formula & space group & system & functional & remark & result \\
\hline
initially clean Cu(111) after adsorption of 4.6 S atoms per nm² & - & reaction H2S(g) → S(surface) + H2(g), 0.66 nm^2 surface supercell & r²SCAN+rVV10 & this method missed its lab check & average reaction energy from zero to this coverage -1.46 eV \\
amorphous SiO2 with 4.1 OH per nm² & - & reaction O-H* + MoCl5 → O-MoCl4* + HCl at a full inhibitor layer of butanoic acid (bound by nPrCOOH + OH* → C4H7O2* + H2O; 3.4 per nm²), less one molecule per cell,, 1.45 nm² cell, gas at 10 Pa & transition-state theory on HSE06-D3(BJ)//r²SCAN+rVV10 & not checked against measurements; an unconfirmed saddle; one patch of a glass that a learned potential made; the slab has a lower form; with estimated vibrations & activation energy for reaction out of the adsorbed state from the Arrhenius equation at 400 °C 0.98 eV; log10 of the first-order rate constant for reaction of the adsorbed species, in s⁻¹, at 400 °C 5.8; log10 of the probability of reaction per gas-surface collision at 400 °C -3.4 \\
Al$_{2}$O$_{3}$ bulk & R-3c & etch reaction 1/2 Al2O3(s) + 3 HCl(g) + 2 PMe3(g) → AlCl3(PMe3)2(g) + 1.5 H2O(g) & RPBE//r²SCAN+rVV10 & only r2SCAN+rVV10 has a lab check's verdict & overall reaction energy per atom removed -1.07 eV \\
bixbyite indium sesquioxide & - & palladium incorporated on the indium sublattice (Pd$_{In}$), +1 charge state on the S$_{6}$ indium site, excluding phonon scattering by free carriers & PBEsol (partly with r²SCAN force constants) + T-matrix and Boltzmann transport & the same calculation in r2SCAN missed its lab check on dopants that give free carriers; the defect's scattering is probably a little low & defect concentration for a 10% reduction in lattice thermal conductivity at 300 K 2.1e+20 per cm³ \\
atomic fluorine on Co(0001) precovered with a monolayer of H at fcc hollow sites & - & coverage 1.19 per nm², reacted: HF (with H from the surface, unbound) & vdW-DF2 & not checked against measurements; other products may be lower & reactive adsorption energy E$_{ads}$ vs. gas-phase adsorbate (more negative = stronger binding) -3.49 eV \\
scandium trialuminide & Pm-3m & scandium atoms randomly occupying aluminum lattice sites, c = 12.0/100 per lattice site, or 16% relative to Al sites only & r²SCAN on PBEsol geometries & - & Fermi-level DOS per atom 0.57 states/(eV atom) \\
gaseous NiI2 & - & name: nickel diiodide & r²SCAN-D4//ωB97X-D3(BJ) & not checked against measurements & vertical ionization potential 9.12 eV; EA_ad 2.87 eV \\
tantalum pentabromide & Pnma & - & optB88-vdW//rev-vdW-DF2 & not checked against measurements & heat of formation (from solid Ta and Br₂ gas) -1.3 eV atom⁻¹ \\
Si(100)-(2×1), with one Cl on each dimer atom & - & reaction Ru(dmbd)(CO)3 → Ru(dmbd)(CO)2* + CO (Ru(dmbd)(CO)3 = tricarbonyl(2,3-dimethylbutadiene)ruthenium), 1.18 nm² cell, gas at 10 Pa & transition-state theory on rev-vdW-DF2//r²SCAN+rVV10 & not checked against measurements & E$_{a}$,des of the gaseous product at 250 °C (Arrhenius) 0.07 eV; lg(k$_{des}$/s⁻¹) for gaseous product desorption, T = 250 °C 12.8 \\
reaction Ir(acac)3* → Ir(CH3C(O)CC(CH3)O)(acac)2* + H* on Ir(111) precovered with 1.2 acac per nm² & - & 1.61 nm² cell, acac: acetylacetonate & harmonic transition-state theory on RPBE//rev-vdW-DF2 & may be too fast, as any rise to the separated fragments isn't counted; the reactant is unbound in this method, so this means little & log10 of the forward rate constant in s⁻¹ at 200 °C 10.9; log10 of the forward rate constant in s⁻¹ at 300 °C 11.3; log10 of the forward rate constant in s⁻¹ at 400 °C 11.7 \\
hydroxylated (001) surface of monoclinic HfO$_{2}$, bearing 7.6 bridging OH groups per square nanometre & - & reaction O-H* + (O)2Hf(NMe2)2* → (O)3Hf(NMe2)* + HNMe2 (later ligand exchange; following O-H* + Hf(NMe2)4 → O-Hf(NMe2)3* + HNMe2 and then O-H* + O-Hf(NMe2)3* → (O)2Hf(NMe2)2* + HNMe2; the grafted Hf is bonded to three O of the surface), periodic surface cell, 1.06 nm² & HSE06-D3(BJ)//r²SCAN+rVV10 & r2SCAN+rVV10 missed its lab check on barriers; may be largely strain & activation barrier 0.76 eV; reverse activation energy from the adsorbed products 1.14 eV; overall energy barrier including desorption (largest rise from any state to a later one) 1.19 eV \\
the gas-phase oxidative addition RhCl(PF3)2 + SiH4 → RhH(SiH3)Cl(PF3)2 & - & - & ωB97X-D3(BJ) & - & Hirshfeld stockholder charge of the first reactant's rhodium atom 0.13 e; d(Si–H) of the reacting bond in the second reactant 1.48 Å; MBO(Si–H) for the reacting bond in the second reactant 0.96; charge on the silicon centre in the second reactant by Hirshfeld partitioning 0.29 e \\
vacant O site near the amorphous HfO$_{2}$/monolayer MoS$_{2}$ interface & - & 1.1 Å into the amorphous HfO2 from interface 1, total charge +1, reaction: H in the O vacancy → the vacancy + H on a nearby anion & r²SCAN+rVV10 & one path at one site in one model; may include a change elsewhere in the stack; the end is hardly a minimum; only H's modes are counted, with one too many at the saddle; not checked against measurements & zero-point energy correction to the forward activation energy, with hydrogen -0.039 eV; ΔE$_{ZPE}$‡ (forward, D) -0.027 eV; ΔZPE‡_rev (H) -0.031 eV; ΔZPE of the reverse barrier with deuterium -0.022 eV; change in reaction energy due to zero-point energy, for hydrogen -0.008 eV; ZPE correction to the reaction energy (D) -0.005 eV \\
reaction SiF* → F* + Si* on Ni/Si-terminated NiSi(010) (axes b < a < c) & - & - & optB88-vdW//rev-vdW-DF2 & not checked against measurements & surface reaction energy ΔE, each adsorbate in its own cell 0.05 eV \\
gas-phase reaction Si(CH3)3(NHSi(CH3)3) + Si(OH)(OSiH3)3 → Si(CH3)3(OSi(OSiH3)3) + Si(CH3)3(NH2) & - & second reactant: a molecular model of a lone silanol; surface modeled: silica & transition-state theory with Eckart tunneling on PW6B95-D3(BJ)//ωB97X-D3(BJ) & not checked against measurements & log10 k at 100 °C (high-pressure limit, k in cm³ molecule⁻¹ s⁻¹) -25.9; log10 k at 200 °C (high-pressure limit, k in cm³ molecule⁻¹ s⁻¹) -24.4; log10 k at 300 °C (high-pressure limit, k in cm³ molecule⁻¹ s⁻¹) -23.4; log10 k at 400 °C (high-pressure limit, k in cm³ molecule⁻¹ s⁻¹) -22.7 \\
half-monolayer (2×1) phase of O in triply coordinated sites on Mo(110) & - & N atom (in C6H18N3Ti; bonded to 2 C and Ti, and to Mo of the surface) of the adsorbed product of the step Ti(NMe2)4 → Ti(NMe2)3* + NMe2*, adsorbed at a surface density of 0.89 × 10¹⁴ per cm² & r²SCAN ΔSCF on r²SCAN+rVV10 geometries & not checked against measurements; the product may have lower forms & N 1s core-electron binding energy shift (ΔCEBE) referenced to N attached to 2 C and one Ti in gaseous Ti(N(CH3)2)4 after addition of the work function of the surface without adsorbates 0.42 eV; initial-state part of the N 1s shift (relative to N bonded to 2 C and Ti in gaseous Ti(NMe2)4, after adding the adsorbate-free surface's work function) 2.56 eV; final-state (screening) part of the N 1s shift (relative to N bonded to 2 C and Ti in gaseous Ti(NMe2)4, after adding the adsorbate-free surface's work function) -2.14 eV \\